Calculations on CsAlAsH (P3m1, No. 156) (+1.6% (0001) biaxial strain) with PBEsol yield a hole effective mass m$_h$* harmonically averaged over directions of 1.558 m_0, a ΔE vs. the undeformed cell of 3.322 meV/atom and an average in-plane stress (tensile positive) of 1.355 GPa.
With MACE-MPA-0 (machine-learned potential), we obtain for YCuO$_3$ (Pbcm, No. 57) a V/N of 12.7 Å3/atom.
With SevenNet-0 (machine-learned potential), we obtain for TaW$_4$MoAs$_6$ (P3m1, No. 156) (under uniaxial strain of -1.6% in the [0001] direction) a ΔE vs. the undeformed cell of 1.993 meV/atom and a stress along the uniaxial loading direction (positive for tension) of -0.808 GPa.
With BEEF-vdW, we obtain for cotunnite HfO$_2$ a median optical transition energy E$_{med}$ of 8.536 eV.
Calculations on CsRb2MnO4 (I-4) (on the lattice of CsRb2ReO4) with PBEsol yield a computed energy gap of 1.10 eV.
In the lab, FePd3 (Pm-3m) at ambient pressure shows a band gap of 0 eV (a metal, no gap). Calculations on L12 FePd$_3$ (external pressure of 5 GPa) with LDA yield a computed energy gap of 0.00 eV.
Calculations on BiAlB$_2$O$_6$ (C2, No. 5) with GLLB-SC (remark: doubtful) yield a hole effective mass m$_h$* harmonically averaged over directions of 2.467 m_0.
Calculations on Sc$_8$ZrN$_6$ (R-3, No. 148) (external pressure of 4.5 GPa) with HSE12s yield a mean density of states in a window of roughly ±0.4 eV centred on E$_F$ of 0.285 states/eV per atom.
Calculations on Ti2Co2In (P4/mbm) with PBEsol yield a computed energy gap of 0.00 eV.
Calculations on PtCo$_2$Pd (P3m1, No. 156) with PET-OMat-S (machine-learned potential) yield a V/N of 13.4 Å3/atom.
With PET-OMAD-S+D3(BJ) (machine-learned potential), we obtain for Al2IBr (C2/m) a bulk elastic modulus of 17 GPa.
With LDA, we obtain for PtVGeSi (P4mm) (on the lattice of PtNiGeSi) a mean density of states in a window of roughly ±0.2 eV centred on E$_F$ of 0.700 states/eV per atom and an avg. Fermi velocity v$_F$ of 2.831 10⁵ m/s.